DFT results

ScCo₆Ge₄Si₂ (P6/mmm, no. 191) by r²SCAN => absorption of a small sphere in water (400 to 700 nm) 12 μm²/μm³, absorption of a small sphere in water (700 to 1350 nm) 5.7 μm²/μm³
HfTiRh (P4/nmm, no. 129) by r²SCAN => elastic constant (C11) 262 GPa, elastic constant (C12) 111 GPa, elastic constant (C13) 127 GPa, elastic constant (C33) 223 GPa, elastic constant (C44) 88.2 GPa, elastic constant (C66) 70.8 GPa